Calculated properties

Y<sub>3</sub>Sb<sub>2</sub>S in P-3m1, #164; DFT-PBEsol; density of states within about 0.4 eV of the Fermi level 0.302 states/eV per atom
InCuY<sub>4</sub> in P2<sub>1</sub>/m, #11, Sc substitutional on Y (12-fold site), 1 out of 16; DFT-r2SCAN; lattice constant a 5.265 Å; lattice constant b 7.127 Å; lattice constant c 8.645 Å; mean distance from the doped site to its 12 nearest neighbours 3.381 Å; change in volume per atom -1.199 %
(1 1 0) GaCuHf<sub>2</sub> surface in Fm-3m, #225, slab thickness = 4.6 Å; DFT-HSE06 (remark: doubtful: it includes the strain energy of another functional's geometry); surface energy 1.87 J/m²
Ti<sub>6</sub>Ta<sub>2</sub>Si<sub>5</sub>Ge<sub>3</sub> in Pm, #6, Mo substitutional on Ta (next to 3 Ge, 5 Si, 2 Ta and 2 Ti), 1 out of 4; OFR2; density of states within about 0.4 eV of the Fermi level 0.586 states/eV per atom
Cs2SrMnBr6 in P-3m1, (10-10) surface, 6.7 Å film; r2SCAN+rVV10; largest spin moment on one atom 4.606 μB
(0 1 0) Li<sub>3</sub>SbNi<sub>2</sub>O<sub>6</sub> surface in C2/m, #12, slab thickness = 8.9 Å; DFT-PBEsol; surface energy 1.22 J/m²
Y<sub>4</sub>SiSe<sub>3</sub> in I4/mmm, #139; DFT-r2SCAN; formation energy -1.85 eV per atom
(1 1 0) AuScBaS<sub>3</sub> surface in Cmcm, #63, slab thickness = 11.3 Å; HISS; calculated band gap 2.82 eV
(1 0 0) Sc<sub>3</sub>SeS<sub>2</sub> surface in Immm, #71, slab thickness = 5.5 Å; r2SCAN+SOC; density of states within about 0.2 eV of the Fermi level 0.586 states/eV per atom
FrAt in Pm-3m, (110) surface, 9.9 Å film; DFT-HSE06; mean distance to the nearest neighbour 4.119 Å; distance between the film's outermost nuclei 6.761 Å; shortest distance between two atoms 4.091 Å
(11-20) GaPdO<sub>2</sub> surface in R-3m, #166, slab thickness = 8.8 Å; DFT (LDA); density of states within about 0.2 eV of the Fermi level 0.300 states/eV per atom
InPd<sub>2</sub>Hf in P4/mmm, #123, neutral Hf-on-In antisite defect, vs. pure elements, 32 atoms/cell; DFT-PBEsol; formation energy 0.05 eV